Calculated properties

compound; space group; theory; remark; ΔEf [eV per atom]; observed
Fe4PtPdNi2; Pmm2; PET-OMat-S (machine-learned potential); -; -0.08; -
CaSrZr2O6; P4/mmm; PBEsol; -; -3.30; -
V2PtNiSi2; R3m; PET-OMat-S (machine-learned potential); -; -0.40; -
NaAu4Sb2; R-3m; r2SCAN; -; -0.13; -
ordered Sn0.3125Ge0.3125Si0.375; Cm; WC; doubtful: it includes the strain energy of another functional's geometry; 0.13; -
TaMo3; R-3m; PET-OMAD-S (machine-learned potential); -; -0.08; -
SiWO5; I4mm; PBEsol; -; -2.24; -
MnSe; P63/mmc; r2SCAN; doubtful: it includes the strain energy of another functional's geometry; -0.90; MnSe (Fm-3m): formation enthalpy -37 kcal/mol (298 K)
GaBSb2; R3m; PET-OMAD-S (machine-learned potential); -; 0.27; -
Ca6PBiCl6; P4/mmm; LDA; doubtful: it includes the strain energy of another functional's geometry; -2.05; -
ordered In0.5Ga0.5N; Cm; PBEsol; doubtful: it includes the strain energy of another functional's geometry; -0.22; -
MnFeCoNi; Pmm2; PBEsol; -; 0.00; -